Calculated properties

Mo(C6H6)2 adsorbed on a full inhibitor layer of bis(dimethylamino)dimethylsilane (bound by SiMe2(NMe2)2 + H* → SiC4H12N* + C2H7N; 2.1 per nm²), less one molecule per cell, on amorphous SiO2 with 4.1 OH per 100 Å² of surface (supercell area of 1.45 nm²) was studied in transition-state theory on HSE06-D3(BJ)//r2SCAN+rVV10 (remark: not checked against measurements; a structure isn't fully relaxed; one patch of a glass that a learned potential made; the reference layer relaxed to a lower form; the slab has a lower form; with estimated vibrations), where its Arrhenius activation energy of molecular desorption (250 °C) equals 0.68 eV, its log10 of the rate constant of molecular desorption in s⁻¹ (150 °C) equals 8.3, its log10 of the rate constant of molecular desorption in s⁻¹ (250 °C) equals 9.9 and its log10 of the rate constant of molecular desorption in s⁻¹ (350 °C) equals 10.9. Within r2SCAN with semicore states, a Zn atom (bonded to 4 O at 1.94 to 2.17 Å) in amorphous indium gallium zinc oxide with an atomic ratio of In:Ga:Zn = 2:1:1 (defect-free, melt-quenched sample 1) (remark: such values missed their lab check; a learned potential made the glass) is found to have a quadrupole coupling C_Q of ⁶⁷Zn of 23.8 MHz.